Relaxed structures from a DFT study of an N vacancy near the interface of SiO2 on the polar faces of Al0.25Ga0.75N

They can include metastable forms and reference structures, such as a clean host or a free molecule. Learned potentials proposed many of the starting structures, and made any amorphous part.

A periodic cell (Al40Ga118H12N149O146Si66, charge -1), relaxed in HSE06:
531
Lattice="11.0371 11.4701 0 -11.9201 11.4701 0 0.8757 -0.6175 24.9292" pbc="T T T"
N 2.259 8.846 0.4
N -2.994 7.184 0.492
N -9.19 8.846 0.462
N 4.621 11.099 0.545
N -3.442 18.657 0.505
N -6.869 11.069 0.606
N -2.081 4.16 0.694
N 3.294 5.73 0.733
N 0.151 6.451 0.707
N -6.066 7.937 0.7
N 5.404 7.952 0.68
N -2.532 15.636 0.7
N 2.842 17.196 0.73
N -0.294 17.924 0.723
N -0.746 9.569 0.837
N 1.422 11.89 0.848
N -5.697 16.382 0.768
N 5.79 16.366 0.752
N 1.034 3.399 0.876
N -3.711 10.327 0.851
N 7.773 10.32 0.855
N -10.046 11.89 0.889
N -1.565 12.612 0.934
N -4.711 13.383 0.881
N 6.777 13.38 0.874
N 3.68 14.181 0.94
N 0.579 14.872 0.855
N -1.177 21.041 0.871
N -1.115 1.132 0.956
N -7.8 14.175 0.973
Ga 4.051 9.339 1.136
Ga -1.193 7.717 1.239
Ga -7.395 9.304 1.231
Ga -3.457 5.41 1.256
Ga 1.913 7.04 1.264
Ga -4.268 8.515 1.315
Ga 7.189 8.517 1.328
Al -10.437 10.07 1.302
Al 1.03 10.073 1.266
Ga -8.184 12.328 1.337
Ga 3.288 12.333 1.289
Ga -3.905 16.887 1.273
Ga 1.467 18.51 1.281
Ga -1.645 19.189 1.255
Ga -2.474 2.397 1.421
Ga -0.328 4.705 1.35
Al 5.011 6.207 1.405
Al -2.008 10.862 1.439
Ga -5.14 11.563 1.364
Ga 6.341 11.557 1.351
Ga -2.923 13.871 1.42
Ga 2.333 15.451 1.43
Ga -0.78 16.175 1.353
Al 4.569 17.645 1.384
Al 0.585 1.661 1.482
Ga 2.786 3.994 1.459
Al 9.467 10.855 1.469
Al 0.137 13.13 1.456
Ga 5.456 14.641 1.504
Ga -6.025 14.654 1.516
N 4.013 9.31 3.083
N -3.448 5.448 3.242
N 1.967 7.016 3.243
N -1.211 7.72 3.213
N -7.381 9.229 3.23
N 1.061 10.001 3.175
N -1.67 19.193 3.228
N 0.649 21.456 3.216
N 0.619 1.649 3.343
N -0.311 4.694 3.292
N 5.011 6.28 3.315
N -4.326 8.484 3.26
N 7.108 8.484 3.283
N -2.054 10.8 3.308
N 9.413 10.787 3.34
N -5.159 11.563 3.31
N 6.328 11.558 3.296
N -8.201 12.332 3.304
N 3.259 12.357 3.255
N 0.168 13.124 3.316
N -0.762 16.167 3.293
N -3.893 16.927 3.253
N 4.558 17.689 3.282
N 1.518 18.49 3.264
N 2.815 4.024 3.39
N -2.959 13.882 3.358
N 8.527 13.877 3.359
N -6.021 14.687 3.419
N 5.461 14.675 3.413
N 2.353 15.48 3.359
Al 2.346 8.775 3.841
Ga -2.087 4.21 3.929
Ga 0.17 6.486 3.879
Ga -2.969 7.22 3.894
Al -6.061 7.988 3.869
Al 5.3 8.128 3.86
Ga -0.715 9.506 3.857
Ga -3.831 10.276 3.918
Ga -6.914 11.024 3.929
Ga 4.547 11.053 3.884
Ga -9.977 11.801 3.89
Ga 1.495 11.806 3.86
Ga -1.609 12.598 3.927
Ga 9.87 12.588 3.942
Ga 3.667 14.136 3.943
Ga 0.579 14.912 3.945
Ga -2.541 15.686 3.939
Al 5.875 16.444 3.921
Al 2.811 17.226 3.912
Ga -0.292 17.955 3.885
Ga -3.439 18.697 3.918
Al 1.932 20.232 3.892
Ga -1.155 20.969 3.875
Ga 1.036 3.448 3.962
Al 3.285 5.786 3.956
Ga 7.618 10.25 3.958
Ga 6.761 13.338 3.969
Ga -4.723 13.351 3.98
Ga -7.8 14.137 3.966
Al -5.608 16.462 3.951
N 3.33 5.805 5.848
N 0.201 6.439 5.849
N -2.952 7.233 5.844
N -6.064 8.017 5.779
N 2.319 8.731 5.752
N -0.724 9.51 5.801
N 4.586 11.126 5.833
N -9.986 11.803 5.832
N 1.483 11.816 5.805
N -5.543 16.341 5.822
N 5.888 16.433 5.815
N 2.792 17.23 5.813
N 1.958 20.206 5.817
N -1.151 20.972 5.82
N 1.019 3.446 5.889
N -2.028 4.204 5.873
N 7.556 10.167 5.92
N -3.862 10.291 5.872
N -6.887 10.999 5.892
N -1.608 12.574 5.86
N 9.864 12.551 5.874
N -4.722 13.273 5.909
N 6.763 13.291 5.901
N -7.804 14.108 5.901
N 3.664 14.143 5.88
N 0.555 14.912 5.875
N -2.463 15.669 5.88
N -0.248 17.913 5.856
N -3.384 18.706 5.867
Ga 4.258 9.177 6.146
Al 1.965 6.979 6.413
Ga -1.164 7.733 6.444
Ga 1.049 10.029 6.426
Ga 9.389 10.735 6.449
Ga -2.056 10.773 6.439
Al 1.487 18.448 6.424
Ga 0.614 1.619 6.469
Ga 2.827 4.001 6.462
Al -0.283 4.69 6.452
Ga -3.393 5.451 6.512
Ga -4.301 8.491 6.492
Al -7.338 9.244 6.45
Al -5.156 11.536 6.485
Al 6.314 11.526 6.469
Ga -8.227 12.308 6.485
Ga 3.24 12.329 6.463
Ga 0.167 13.089 6.456
Ga -2.942 13.857 6.457
Ga 8.542 13.856 6.455
Ga -6.015 14.622 6.504
Ga 5.457 14.64 6.477
Ga 2.336 15.435 6.452
Al -0.732 16.157 6.456
Ga -3.835 16.911 6.525
Ga 4.573 17.707 6.497
Ga -1.613 19.2 6.462
Ga 0.605 21.497 6.456
Ga 5.285 6.358 6.588
Al 7.142 8.331 6.571
N -0.292 4.654 8.335
N 1.942 6.939 8.323
N 4.23 9.18 8.281
N -0.729 16.121 8.341
N 1.495 18.417 8.329
N 0.648 1.566 8.412
N 2.816 3.9 8.398
N -1.2 7.753 8.39
N -7.298 9.214 8.364
N 1.075 10.074 8.391
N -2.038 10.751 8.377
N 9.439 10.753 8.383
N -5.156 11.553 8.382
N 6.328 11.563 8.365
N -8.247 12.338 8.443
N 3.23 12.339 8.425
N 0.206 13.036 8.4
N -2.939 13.837 8.378
N 8.538 13.844 8.373
N 5.427 14.684 8.432
N 2.373 15.377 8.388
N -1.634 19.22 8.411
N 0.624 21.548 8.422
N -3.44 5.428 8.463
N -4.341 8.463 8.456
N 7.168 8.463 8.474
N -6.045 14.662 8.462
N -3.875 16.886 8.487
N 4.624 17.701 8.492
N 5.078 6.179 8.615
Ga 2.431 8.749 8.838
Ga 0.129 6.453 8.918
Ga 4.57 10.987 8.95
Al -7.797 14.133 8.949
Al 3.681 14.131 8.925
Ga -0.318 17.915 8.938
Ga 1.943 20.218 8.91
Ga 1.04 3.379 9.026
Ga -2.058 4.152 9.011
Ga 3.295 5.658 9.037
Ga -0.691 9.517 9.044
Ga -3.816 10.262 8.995
Ga 7.658 10.261 8.991
Ga -6.914 11.022 9.019
Al -9.97 11.826 9.033
Al 1.508 11.817 9.004
Ga -1.608 12.555 8.96
Ga 9.868 12.557 8.959
Ga -4.706 13.354 9.026
Ga 6.767 13.359 9.007
Ga 0.597 14.843 9.029
Ga -2.496 15.615 9.023
Ga 2.842 17.139 9.026
Ga -2.959 7.222 9.093
Al -6.051 7.991 9.145
Al 5.446 7.966 9.129
Al 5.884 16.404 9.128
Ga -3.396 18.682 9.118
Ga -1.148 20.989 9.066
Al -5.585 16.379 9.179
N 0.16 6.476 10.844
N 2.379 8.679 10.792
N -7.828 14.174 10.791
N 3.651 14.17 10.768
N 1.919 20.142 10.849
N -2.041 4.092 10.923
N -3.78 10.27 10.913
N 7.695 10.276 10.912
N -1.616 12.566 10.865
N 9.859 12.571 10.864
N -2.474 15.552 10.937
N -0.279 17.937 10.862
N 0.993 3.294 10.975
N 3.198 5.701 11.038
N -2.94 7.224 11.034
N -0.649 9.555 11.046
N -6.945 11.001 11.011
N 4.534 10.991 10.967
N -9.938 11.836 10.985
N 1.533 11.828 10.956
N -4.656 13.357 10.975
N 6.818 13.365 10.955
N 0.559 14.756 10.976
N 2.769 17.173 11.012
Al 1.885 6.947 11.123
N -6.131 8.062 11.137
N 5.355 8.06 11.142
N -5.586 16.364 11.139
N 5.877 16.384 11.091
N -3.375 18.688 11.058
N -1.099 21.03 11.066
Al 1.44 18.403 11.163
Ga 3.34 12.419 11.376
Al 0.544 1.528 11.542
Ga -0.274 4.664 11.507
Ga -10.314 10.029 11.533
Ga 1.181 10.014 11.497
Ga -2.037 10.809 11.514
Ga 9.429 10.818 11.521
Ga -5.122 11.561 11.516
Ga 6.346 11.564 11.495
Ga -8.131 12.439 11.454
Al 0.109 12.986 11.536
Al -2.89 13.815 11.547
Al 8.581 13.823 11.534
Ga -0.711 16.121 11.522
Al 3.952 9.304 11.627
Ga -6.089 14.524 11.598
Ga 5.388 14.53 11.576
Ga 2.316 15.336 11.643
Ga 2.746 3.875 11.658
Ga -3.313 5.39 11.656
Ga -1.14 7.718 11.717
Ga -4.253 8.521 11.676
Ga 7.221 8.525 11.675
Al -7.534 9.314 11.657
Ga -3.747 16.853 11.681
Ga -1.583 19.188 11.737
Ga 4.979 6.199 11.79
Ga 4.539 17.67 11.791
O 4.699 13.506 13.045
O -8.752 9.692 13.115
O 2.714 9.659 13.086
O -6.804 13.468 13.057
O 0.233 0.939 13.158
H 2.783 3.724 13.18
O -0.097 5.143 13.243
H -0.94 7.844 13.236
O -0.196 12.396 13.154
O -2.591 13.585 13.238
O 8.875 13.601 13.228
H 2.372 15.235 13.167
O -4.98 11.371 13.284
O 6.48 11.367 13.267
O -0.513 16.598 13.258
H -1.347 19.307 13.253
O -2.781 5.256 13.377
O -3.941 8.899 13.444
O 7.547 8.905 13.442
O -3.197 16.714 13.393
O 4.989 6.064 13.627
O 4.545 17.532 13.622
O -2.387 11.024 13.722
O 9.076 11.042 13.72
Si -1.607 12.53 13.938
Si 9.855 12.548 13.936
Si -3.967 10.39 14.027
Si 7.498 10.398 14.018
Si -1.391 5.238 14.181
Si -1.808 16.694 14.195
Si 4.806 13.765 14.646
O 3.31 7.699 14.725
Si -8.45 9.274 14.701
Si 3.015 9.27 14.682
Si -6.68 13.746 14.66
O 2.866 19.168 14.706
O -5.517 14.894 14.807
O 5.965 14.914 14.811
O 4.365 10.094 14.929
Si 4.169 6.347 14.979
O -7.088 10.072 14.957
Si 3.722 17.816 14.974
O -1.293 4.006 15.219
O 3.028 5.212 15.238
O -1.378 6.549 15.172
O -8.157 14.168 15.171
O 3.326 14.183 15.158
O -1.722 15.458 15.228
O 2.575 16.688 15.229
O -1.798 18.003 15.188
O -0.838 1.46 15.467
O 6.923 10.465 15.541
O -1.262 12.91 15.47
O -4.536 10.46 15.553
O -6.256 12.495 15.578
O 5.218 12.507 15.561
O 1.181 3.22 15.676
O 0.747 14.678 15.684
Si 2.713 3.736 15.82
O 1.86 9.55 15.787
O -9.596 9.55 15.814
Si 5.388 10.935 15.849
Si 2.274 15.21 15.816
O -3.704 5.582 15.922
Si -6.069 10.924 15.871
O -4.136 17.041 15.922
Si -0.387 2.945 15.994
Si -0.819 14.396 16.001
Si -4.765 15.529 16.098
Si 6.711 15.54 16.104
O -6.4 6.535 16.341
O 5.087 6.533 16.346
Si -2.511 6.662 16.297
Si -2.944 18.123 16.3
O 8.658 8.248 16.528
O -2.834 8.255 16.535
O -0.57 9.661 16.655
O -0.995 21.125 16.657
O -3.743 14.463 16.751
O 7.734 14.473 16.752
Si 0.964 9.397 17.143
O -5.945 15.711 17.198
O 5.532 15.719 17.206
Si 0.534 20.868 17.163
O 2.984 3.788 17.391
Si -2.011 9.388 17.365
Si 9.479 9.383 17.357
O -6.524 10.584 17.376
O 4.927 10.588 17.351
O 2.55 15.276 17.385
O -0.818 3.043 17.565
O 8.61 10.729 17.636
O -1.258 14.492 17.571
Si 5.619 5.739 17.687
O -2.883 10.728 17.656
Si 5.175 17.219 17.687
O -1.986 6.178 17.752
O -2.427 17.646 17.759
O 1.073 7.944 17.903
O 0.644 19.417 17.925
Si -2.367 2.957 18.081
Si -2.809 14.419 18.082
O -10.036 10.546 18.229
O 1.44 10.544 18.206
O -4.534 6.271 18.513
O 6.945 6.26 18.517
Si 3.139 4.61 18.747
O 4.407 5.623 18.738
Si 2.7 16.09 18.746
O 3.963 17.109 18.739
Si -3.02 5.772 18.931
O -1.6 8.906 18.858
Si -6.523 11.025 18.929
Si 4.953 11.025 18.904
O -3.005 13.048 18.891
O 8.48 13.05 18.878
Si -3.461 17.235 18.935
O -2.039 20.376 18.855
O 1.84 5.55 18.96
Si -3.435 11.506 18.989
Si 8.047 11.507 18.965
O 1.398 17.022 18.972
O -2.85 4.16 19.07
O -7.423 12.366 19.121
O 4.059 12.368 19.105
O -3.29 15.624 19.069
O -5.005 11.423 19.229
O 6.474 11.423 19.184
Si 1.39 7.072 19.262
Si 0.953 18.544 19.283
Si 1.254 11.102 19.73
O 3.387 3.432 19.811
O -7.017 9.739 19.806
O 4.468 9.739 19.786
Si -10.227 11.097 19.754
O 2.951 14.906 19.801
O 1.668 12.65 19.937
O 2.11 1.173 19.966
O 2.622 7.821 19.985
O 2.184 19.284 20.017
Si -8.33 13.326 20.081
Si 3.149 13.329 20.061
Si -1.505 9.838 20.189
Si 9.964 9.837 20.186
O -0.275 10.871 20.157
O 11.198 10.867 20.171
O -2.548 6.493 20.29
O 0.116 6.889 20.269
O -2.8 10.778 20.29
O 8.67 10.778 20.271
O -2.988 17.952 20.297
O -0.325 18.365 20.286
Si -8.201 9.11 20.725
Si 3.278 9.112 20.699
O -9.333 10.26 20.801
O 2.155 10.269 20.774
Si -1.271 7.125 21.061
Si -1.718 18.595 21.07
O -1.399 8.718 21.326
O -1.862 20.188 21.326
O -7.578 13.368 21.503
O 3.898 13.37 21.485
O -6.145 11.226 22.117
O 5.354 11.235 22.082
O 3.62 8.662 22.226
O -7.844 8.668 22.252
O -1.381 6.468 22.57
Si -6.68 12.646 22.612
Si 4.795 12.641 22.588
O -1.816 17.942 22.58
O 5.345 4.196 23.242
O 1.526 7.318 23.217
O -5.334 8.646 23.183
O 6.14 8.648 23.16
O 4.908 15.683 23.24
O -0.007 4.287 23.292
O -0.449 15.766 23.307
O 1.115 18.795 23.265
O -1.268 1.92 23.398
O -2.703 4.098 23.393
O 2.756 4.721 23.364
O -4.08 6.269 23.407
O 7.399 6.266 23.398
O -5.485 13.425 23.383
O -1.726 13.409 23.39
O 5.982 13.425 23.368
O -3.147 15.591 23.406
O 2.312 16.192 23.355
O 1.544 0.885 23.534
O 4.686 6.615 23.539
Si 2.661 8.392 23.529
Ga 6.038 10.393 23.512
O 1.088 12.366 23.503
O -2.745 8.342 23.569
O 8.73 8.335 23.574
O 1.981 9.882 23.64
Ga -5.47 10.383 23.551
O -1.158 10.366 23.631
O -3.728 10.916 23.588
O 7.785 10.91 23.569
O 4.235 18.095 23.556
Si 2.257 19.862 23.569
Ga 1.187 5.58 23.685
Si -2.525 6.758 23.684
O -9.462 9.878 23.689
O 10.348 10.344 23.651
O 3.667 12.135 23.714
Ga -4.911 15.205 23.748
Ga 6.571 15.196 23.733
Ga 0.748 17.055 23.701
Si -2.968 18.22 23.692
Si -1.271 3.465 23.808
Si 6.151 7.247 23.837
O -7.801 12.149 23.751
Si -1.72 14.948 23.816
Ga -0.2 0.591 23.907
Si 4.208 5.09 23.863
Si -5.33 7.244 23.855
Ga -0.655 12.078 23.886
Si 3.761 16.563 23.86
Si -2.625 9.866 24.014
Si 8.872 9.854 24.019
Si 2.258 11.427 24.022
Si -9.203 11.427 24.062
H 0.065 9.046 24.748
H 1.947 2.759 24.782
H -3.874 12.736 24.787
H 7.622 12.733 24.78
H 1.48 14.238 24.761
H -0.362 20.53 24.783
H -6.843 13.595 24.889
H 4.655 13.612 24.858
